Simulation summary

GGA-PBEsol gives a substitutional Ge impurity at the B site (Ge_B) in calcite-type AlBO3 [R-3c] (1 out of 8) a lattice constant a of 4.538 Å, a lattice constant c of 13.82 Å, a mean distance from the doped site to its 3 nearest neighbours of 1.785 Å and a change in volume per atom of 3.465 %. optB88-vdW predicts that the (110) surface of TeSe [P4/mmm] (8.6 Å film) has a work function of 4.89 eV.